First-principles data

At the HISS level, GaIn3Te6 (R3, #146) shows a theoretical energy band gap of 0.00 eV.